First-principles data

1. Al(C2H5)3* → Al(C2H5)2* + C2H5* on acac-precovered, Al-terminated θ-CuAl2(001) (1.1 acac/nm²), 1.83 nm² cell, acac: acetylacetonate: harmonic transition-state theory on RPBE//rev-vdW-DF2 (remark: may be too fast, as any rise to the separated fragments isn't counted) log10 of the reactive sticking probability at 300 °C, assuming no blocking by the layer -8.4
2. reaction Ru(PhEt)(chd)* → Ru(cyclo[C(CHCH3)CHCHCHCHCH])(chd)* + H* on Ru(0001) precovered with 5.0 H per nm², 1.59 nm² cell, PhEt: ethylbenzene, chd: 1,3-cyclohexadiene: harmonic transition-state theory on rev-vdW-DF2 (remark: this method missed its lab check on clean surfaces' barriers; the search may have missed a lower arrangement of the layer; any barrier to entering the layer is left out; may be too fast, as any rise to the separated fragments isn't counted) log10 of the reactive sticking probability at 300 °C, assuming no blocking by the layer 0.0